DFT results

According to rev-vdW-DF2, a (100) slab of PtNi2Al3 in Cmmm (6.2 Å film) (remark: doubtful: it includes the strain energy of another functional's geometry) has a surface formation energy of 1.56 J m-2.

According to r²SCAN, a (010) slab of CoNiB2 in Amm2 (5.7 Å film) (remark: doubtful: it includes the strain energy of another functional's geometry) has a surface formation energy of 2.98 J m-2.

At the LAK level, a (010) slab of SiGeO4 in Cmmm (15.5 Å film) (remark: doubtful: it includes the strain energy of another functional's geometry) shows a surface formation energy of 1.29 J m-2.

According to r²SCAN, the (001) surface of V4GaS8 in F-43m (9.6 Å film) (remark: doubtful: it includes the strain energy of another functional's geometry) has a surface formation energy of 0.37 J m-2.